First-principles data

Q: What does r2SCAN+rVV10 give for ZnSiAs2(110)/CuCl(110)?
A: The ideal work of adhesion is 0.86 J m⁻², the shortest cross-interface distance d_min is 2.25 Å and the interfacial dipole is 0.11 eV.

Task: estimate the r2SCAN+rVV10 result for P63/mmc C(0001) on Pmc21 AlGaN2(010) [wurtzite (10-10)] (remark: this method failed a lab check: work of separation).
Answer: ideal work of separation (W_sep) 0.40 J m⁻²

Task: estimate the r2SCAN result for Ta3W on amorphous Al2O3 (remark: a learned potential made the glass).
Answer: separated-electrode WF 3.931 eV and rigid work of separation 2.867 J m⁻²

Task: estimate the r2SCAN+rVV10 result for a film of Al(001) on ZrO2(210) (polar orthorhombic hafnia type) (remark: this method failed its lab check).
Answer: separation work 1.26 J m⁻², work of adhesion (capped at twice the metal surface energy) 1.26 J m⁻² and equilibrium contact angle 87 degrees